Calculated properties

Compound; Space group; Case; Theory; Remark; Result
amorphous In-Ga-Zn oxide (In:Ga:Zn = 1:3:6); -; "Ga atom (neighbours O at 1.84, 1.87 and 1.91 Å; H at 1.57 Å; nearest metal Ga at 2.98 Å; 1.57 Å from the defect) at interstitial H (charge -1; as H on metal; nearest metals Ga at 1.6 Å, In at 2.4 Å, Zn at 2.9 Å, Ga at 2.9 Å and Ga at 3.0 Å)"; LAK on r2SCAN geometries; "such values missed their lab check; a learned potential made the glass; usually not the lowest form at this charge"; "nuclear quadrupole coupling constant C_Q of ⁷¹Ga 19.1 MHz; electric field gradient asymmetry parameter 0.73"
gas-phase reaction of Ru(CO)4 with CH3OH giving the oxidative-addition product RuH(CH3O)(CO)4; -; -; transition-state theory with Eckart tunneling on PW6B95-D3(BJ)//ωB97X-D3(BJ); "the same calculation in ωB97M-V missed its lab check on rates; may be far slower at low pressure"; "log10(k_∞/cm³ molecule⁻¹ s⁻¹) at 100 °C -25.8; log10(k_∞/cm³ molecule⁻¹ s⁻¹) at 200 °C -23.6; log10(k_∞/cm³ molecule⁻¹ s⁻¹) at 300 °C -22.0; log10(k_∞/cm³ molecule⁻¹ s⁻¹) at 400 °C -20.8"
Ru (0001), bare; -; "reaction [C3H8N]* + HfCp(NMe2)3 → NMe2* + [C3H8N]Hf(C5H5)(NMe2)2* (HfCp(NMe2)3 = (cyclopentadienyl)tris(dimethylamido)hafnium) at a full inhibitor layer of trimethylamine (bound by NMe3 → C3H8N* + ½ H2; 3.2 per nm²), less one molecule per cell,, A = 1.57 nm², P = 10 Pa"; transition-state theory on rev-vdW-DF2//r2SCAN+rVV10; "not checked against measurements; an unconfirmed saddle; with estimated vibrations"; log10(k/s⁻¹) from the adsorbed state at 250 °C -9.1
β-Si3N4(0001) passivated by 6.0 NH2 and 6.0 NH per nm²; -; "etch step (*N)SiF3 + PF5(g) → *N(PF4) + SiF4(g) (PF5 breaking the last Si-N back bond; once the site has reacted with 2 HF; the site also has a dative bond), A = 1.50 nm² per surface cell"; r2SCAN+rVV10; "this method missed its lab check on barriers; a higher saddle may lie on the way; other bonds change too; the by-product is still bonded; the reference surface relaxed to a lower form"; activation energy of the reverse reaction, measured from the adsorbed products 1.29 eV
SiCl2SiCl3 adsorbed on Si-terminated tetragonal WSi2(112); -; -; rev-vdW-DF2; "this method missed its lab check; some starts fell apart, so it may be short-lived"; energy of formation from HCl(g), SiH4(g) and H2(g) -5.38 eV
tetragonal P42/nmc ZrO2 with Gd substituting 6.25% of the cation sites and charge-compensating vacancies on 1.56% of the O sites; -; coherent with the (001) plane of the polar phase at -1% biaxial strain, in its own most stable orientation, one SQS supercell (Zr30Gd2O63); r2SCAN; the same calculation in r2SCAN+rVV10 missed its lab check; relative energy (polar Pca2_1 film = 0) 3.3 meV per formula unit
hafnium silicide (HfSi); Pnma, no. 62; (111) facet, outer planes as cut: Hf/Si/Hf/Hf at depths of 0.0/0.1/0.4/0.7 Å, axes: 6.9 × 3.8 × 5.2 Å; optB88-vdW//rev-vdW-DF2; not checked against measurements; work function Φ 4.2 eV
dissociation of adsorbed Al(N(CH3)2)3Cl into adsorbed Al(N(CH3)2)3 and Cl on Al-terminated Al3Ti(110); -; -; r2SCAN+rVV10//rev-vdW-DF2; the same calculation in rev-vdW-DF2 missed its lab check; intrinsic activation energy of the surface step, from the adsorbed reactant 0.88 eV
Si(111) capped by a monolayer of H, one on each topmost Si; -; etch step (*Si)3SiF + HF(g) + HF(g) → (*Si)2SiF2 + *SiH + HF(g) (HF breaking the Si-Si back bond, with a second HF as the proton's relay), A = 1.15 nm² per surface cell; ωB97M-V//r2SCAN+rVV10 with a CCSD(T) cluster correction; r2SCAN+rVV10 missed its lab check on barriers; "activation barrier relative to the adsorbed state 2.26 eV; transition-state energy vs. reactants at infinite separation 1.64 eV; activation energy of the reverse reaction, measured from the adsorbed products 2.40 eV"
gaseous MoO(OH)⁻; -; triplet, anion of: hydroxooxomolybdenum; r2SCAN-D4//ωB97X-D3(BJ); -; electronic energy difference E(quintet) − E(triplet) 0.14 eV
Ba-substituted Pbca ZrO2 (antipolar orthorhombic), Ba/(all cations) = 3.12%, compensating O vacancy site fraction = 1.56%; -; relaxed lattice parameters and positions (zero stress), one Zr31BaO63 SQS, no configurational averaging; HSE06 on r2SCAN+rVV10 geometries; not checked against measurements; ΔE vs. Pca2_1 -9.1 meV per formula unit
gaseous Ni(allyl)2; -; name: bis(allyl)nickel; ωB97M-V//ωB97X-D3(BJ); -; "contribution of carbon 2p atomic orbitals to the molecular orbital holding the excess electron in the relaxed anion 54 %; contribution of nickel 3d atomic orbitals to the molecular orbital holding the excess electron in the relaxed anion 40 %; RMS radius of the excess-electron orbital in the relaxed anion 2.0 Å"
cubic Y2O3; Ia-3; W on Y's site, on the 8a site with 6 O neighbours at a mean 2.28 Å; HSE06; "a charge may not be stable; the carriers may be the host's own"; lowest value of q among the stable charge states -1 e
vacuum-separated ZrO2 (111) slab containing 8 cation layers and constructed from the monoclinic structure (space group P21/c); -; 4 H2O(ads) per side per cell, cell area 49 Å²; r2SCAN on r2SCAN+rVV10 geometries; the same calculation in r2SCAN+rVV10 missed its lab check; "surface energy σ (mean of both faces, relative to the crystal and free H2O at 0 K) -0.2 J/m2; integral adsorption energy per H2O, starting from the uncovered film (negative for exothermic uptake) -1.183 eV"
a-InGaZnO (In:Ga:Zn = 1:1:2); -; "In atom (neighbours O at 2.06, 2.07, 2.07 and 2.07 Å; nearest metal Zn at 3.12 Å; 2.58 Å from the defect) at an O vacancy (charge +1; the missing O was bonded to 2 In and 1 Ga; nearest metals In at 2.1 Å, Ga at 2.5 Å, In at 2.6 Å, Zn at 3.1 Å and In at 4.0 Å)"; r2SCAN; "not checked against measurements; a learned potential made the glass; this method's Ga and In couplings were 30 to 70% too small in two measured radicals; the isotropic part lacks core polarization; this form is never the stable one in HSE06"; "isotropic part of the ¹¹⁵In hyperfine tensor 159 MHz; weakest principal hyperfine coupling to the indium-115 nucleus 143 MHz; principal value of A(¹¹⁵In) with the second-largest magnitude 145 MHz; ¹¹⁵In HFCC (largest-magnitude principal component) 188 MHz"
a regular Si-O bond near the interface of HfO2/SiO2 on Si(001); -; 1.7 Å into the amorphous SiO2 from interface 1, the upper (001) face of Si against SiO2, total charge 0, reaction: among the atoms of Si-O + H2, a step that breaks Hf-H and H-H and forms O-H and Si-H; HSE06; "one path at one site in one model; not checked against measurements"; ΔE_rxn 1.94 eV
amorphous SiO2 with 4.1 OH/nm²; -; "tricarbonyl(trimethylenemethane)ruthenium adsorbed on a full inhibitor layer of methanesulfonic acid (bound by MeSO3H + OH* → CH3SO3* + H2O; 3.4 per nm²), less one molecule per cell,, A = 1.45 nm², P = 10 Pa"; transition-state theory on ωB97M-V//r2SCAN+rVV10; "not checked against measurements; one patch of a glass that a learned potential made; the slab has a lower form; with estimated vibrations"; log10(θ) at adsorption-desorption equilibrium for the intact molecule, 250 °C, reactions ignored -6.2
O vacancy near the interface of Hf0.5Zr0.5O2/SiO2 on Si(001); -; 0.1 Å into the amorphous SiO2 from interface 2, the first interface of SiO2 with Hf0.5Zr0.5O2, total charge +1, reaction: H in the O vacancy → the vacancy + H on a nearby anion; r2SCAN; "one path at one site in one model; not checked against measurements"; activation barrier in the forward direction 2.16 eV
2H-MoS2; -; lanthanum-on-molybdenum substitution (LaMo), atoms exchanged with reservoirs of the pure elements; HSE06; "a hybrid suits this metal reservoir poorly; not checked against measurements"; defect formation energy of the -3 charge state for E_F at the valence band edge 4.96 eV
Rh; Fm-3m, no. 225; γ-line for a rigid shift of 1/6[11-2] on the (111) plane; r2SCAN; not checked against measurements; "unstable stacking-fault energy, relaxed only along the normal 496 mJ/m²; fraction of the full slip at which the generalized stacking fault energy peaks, relaxed only along the normal 0.56; theoretical shear strength from the maximum slope of the γ-surface slip path, with relaxation only perpendicular to the slip plane 9.18 GPa; generalized stacking fault energy (GSFE) at the end of the slip path, relaxed only normal to the fault plane 249 mJ/m²"
CN* ⟶ C* + N* on NbSi2(10-12) with Si termination; -; -; RPBE//rev-vdW-DF2; "the surface itself rearranges; a much lower path may exist"; intrinsic activation energy of the surface step, from the adsorbed reactant 1.59 eV
c-BN; -; oxygen interstitial (O_i), -2 charge state, excluding phonon scattering by free carriers; PBEsol (partly with r2SCAN force constants) + T-matrix and Boltzmann transport; "the same calculation in r2SCAN missed its lab check on dopants that give free carriers; the defect's scattering is probably a little low"; "defect concentration giving Δκ_L/κ_L,0 = −10% at 300 K 3e+18 cm⁻³; defect concentration giving Δκ_L/κ_L,0 = −50% at 300 K 4.2e+19 cm⁻³"
substrate-free HfO2 film with a thickness of 8 cation layers, cut parallel to the (011) plane of the polar Pca21 crystal; -; spontaneous polarization along c, positive termination takes up 1 OH⁻ and negative termination 1 H⁺, both per 37 Å²; HSE06 on r2SCAN+rVV10 geometries; "not checked against measurements; sensitive to the arrangement of H; the k-mesh can miss a band edge"; "electron affinity from the bulk CBM at the positive polar surface 2.16 eV; bulk-based EA of the negatively polarized surface 0.66 eV"
InMe3 adsorbed on bare rutile SnO2(110); -; coverage 0.78 per nm², reacted: split into InC2H6 (on O) and CH3 (on O), 1 In-C bond opened; r2SCAN+rVV10; electrons probably enter the slab's conduction band, so it's sensitive to the cell and method; "net Bader charge on the adsorbate's original atoms 1.31 e; shift in the local vacuum level above the surface upon adsorption -1.83 eV"